Calculated properties

trigonal RhGaCu2O4 (P-3m1, No. 164), temperature: 300 by r2SCAN+U => lattice thermal conductivity along the c axis at 300 K (BTE, r2SCAN+U) 42.00 W/m-K
orthorhombic SnCdAg4 (Amm2, No. 38) by r2SCAN => Fermi velocity (RMS average) 11.38 10⁵ m/s, plasma frequency along the a axis 7.83 eV, intraband plasma frequency for b-axis polarisation 6.73 eV, intraband plasma frequency for c-axis polarisation 6.84 eV
monoclinic Mo2P (dimolybdenum phosphide) (P21/m, No. 11), start: r²SCAN by G0W0 from r2SCAN => G0W0 electron lifetime at 2 eV 7.3 fs, G0W0 electron inelastic mean free path at 2 eV 2.2 nm, G0W0 hole lifetime at 2 eV 9.4 fs, inelastic scattering length of holes at 2 eV in the G0W0 approximation 2.5 nm, G0W0 electron inelastic mean free path at 5 eV 0.8 nm
monoclinic GaFeBi2O6 (Pc, No. 7) by r2SCAN+U => atomic volume 12.4 Å3/atom
rhombohedral As2Te2Se (R-3m, No. 166) by HSE06 => computed direct band gap 0.94 eV
orthorhombic PtGeIrAsS2 (Pca21, No. 29) by r2SCAN+rVV10 => formation energy from the elements -0.70 eV atom⁻¹
orthorhombic InMg2PN4 (Pmn21, No. 31) by HSE06 => atomic volume 11.8 Å3/atom
tetragonal Tc2Sc (I4/mmm, No. 139) by r2SCAN with the coupling to phonons => linear specific heat coefficient at the r2SCAN level 4.20 mJ/(mol K²)